{"compound": "MnFeIrAl intermetallic", "space_group": "No. 160", "system": "cobalt atom occupying an iron lattice site, sublattice concentration 1/8", "method": "MACE-MPA-0 (machine-learned potential)", "substitution energy [eV]": -0.37}
{"compound": "In3GaAl3P7", "space_group": "R3m", "system": "Mg substituting for In (site 1 of 3), 1 in 9", "method": "DFT (PBEsol)", "remark": "doubtful: it relaxed to a cell whose proportions differ from the given one's by over 8%", "substitution energy [eV]": 0.11}
{"compound": "ordered Mg₀.₃₇₅Zn₀.₆₂₅S₀.₈₇₅Se₀.₁₂₅", "space_group": "No. 156", "system": "aluminum atom occupying a zinc lattice site (site 5 of 5), sublattice concentration 1/15", "method": "DFT (PBEsol)", "substitution energy [eV]": 0.97}
{"compound": "zinc nitride", "space_group": "No. 206", "system": "gallium atom occupying a zinc lattice site, sublattice concentration 1/24", "method": "DFT (PBEsol)", "remark": "doubtful", "substitution energy [eV]": 0.07}